Computed values

According to r2SCAN, the antipolar Pbca phase of HfO$_2$ with 6.25% Ti substitution on the cation sublattice (clamped to the polar phase's (111) plane at +1% biaxial strain, in its own lowest orientation, one quasi-random Hf30Ti2O64 cell) (remark: not checked against measurements) has a shortest pseudocubic lattice parameter of 5.017 Å, an intermediate pseudocubic lattice parameter of 5.069 Å and a long-axis lattice parameter of the pseudocubic cell of 5.246 Å.

According to PBEsol, non-polar orthorhombic (Pbcn) HfO2 with Sc on 6.25% of the cation sites, compensating vacancies on 1.56% of the O sites and uncompensated vacancies on 1.56% of the O sites (stress-free, one quasi-random Hf30Sc2O62 cell) (remark: not checked against measurements) has a shortest pseudocubic lattice parameter of 4.913 Å, an intermediate pseudocubic lattice parameter of 5.194 Å and a long-axis lattice parameter of the pseudocubic cell of 5.685 Å.